Simulation summary

atomic F adsorbed on amorphous Al2O3 with 7.2 F per nm², coverage 0.90 per nm² / rev-vdW-DF2//r²SCAN+rVV10 (remark: not checked against measurements; one small patch, and a learned potential made the glass; the surface is metastable, as it has a lower form; a bond of the surface opens) / E$_{ads}$ (negative for stable adsorption): -2.77 eV / adsorption energy with respect to 1/2 F$_{2}$(g): -1.59 eV